## monoclinic Al₃CrO₆ in No. 7
r2SCAN+U and HSE06 results
highest polar longitudinal frequency: 866 cm-1

## monoclinic MgV₂O₄ in No. 8
r2SCAN+U and HSE06 results
static permittivity: 11.8

## orthorhombic BaS₃ in No. 18
r2SCAN+rVV10 and r2SCAN results
remark: signs depend on the cell's orientation
piezoelectric stress coefficient (e14): 0.06 C/m²
piezoelectric stress coefficient (e25): 0.05 C/m²
piezoelectric stress coefficient (e36): 0.01 C/m²

## monoclinic LiPrO₂ in No. 14
r2SCAN results
static permittivity: 16.9

## monoclinic K₃Cr₁₁S₁₈ in No. 12
r2SCAN results
mean phonon frequency (K): 99 cm-1
mean phonon frequency (Cr): 230 cm-1
mean phonon frequency (S): 265 cm-1

## tetragonal AgGeBO₄ in No. 82
r2SCAN results
largest shear thickness coupling k2: 1.9 %
largest clamped film e31f: 0.51 C/m²
largest harvesting figure: 3.9 GPa

## rock-salt AlN, mobile electrons
HSE06 + spin-orbit coupling results
highest power factor over relaxation time (300 K): 7.9 ×10¹⁰ W/(m K² s)
highest power factor over relaxation time (600 K): 28 ×10¹⁰ W/(m K² s)
highest power factor over relaxation time (900 K): 63 ×10¹⁰ W/(m K² s)

## orthorhombic Ca₂ZrSe₄ in No. 55
r2SCAN+rVV10 results
highest phonon frequency: 270 cm-1
highest longitudinal phonon frequency at gamma: 270 cm-1
mean phonon frequency: 145 cm-1
Debye temperature of the mean phonon frequency: 278 K
widest phonon gap: 0 cm-1
zero point energy: 27.0 meV/atom

## H14SiC4N2F6 in P-1
r2SCAN+rVV10 and r2SCAN results
strongest infrared line: 3329 cm-1
strongest infrared line's intensity: 1600 km/mol
total infrared intensity: 7382 km/mol
highest polar longitudinal frequency: 3449 cm-1

## monoclinic BaSe₂O₅ in No. 14, mobile holes (h⁺)
r2SCAN + spin-orbit coupling results
remark: The holes are so heavy that they may hop rather than move in bands, which the calculation assumes
highest power factor over relaxation time (300 K): 8.8 ×10¹⁰ W/(m K² s)
highest power factor over relaxation time (600 K): 15 ×10¹⁰ W/(m K² s)
highest power factor over relaxation time (900 K): 19 ×10¹⁰ W/(m K² s)

## Ca3TeO6 in P21/c, at 600 K
r2SCAN results
frequency below which heat is carried in 100 nm grains (50%): 73 cm-1
frequency below which heat is carried in 100 nm grains (90%): 290 cm-1

## α-NiMoO4 in C2/m
r2SCAN+U results
net moment: 0.33 μB/atom